Crystal & Symmetry & Theory & Basal-plane ρ$_{e}$-ph at 300 K [μΩ-cm] & c-axis ρ$_{e}$-ph at 300 K [μΩ-cm] & Total EPC strength λ & Mean free path of electrons at 300 K [nm] \\
\hline
Cu$_{3}$Al & P4/mmm, #123 & DFT-PBEsol & 4.039 & 3.902 & 0.268 & 18.60 \\
AlIr$_{2}$HfSr & I$\bar{4}$m2, #119 & DFT-r2SCAN & 25.01 & 24.38 & 0.296 & 8.223 \\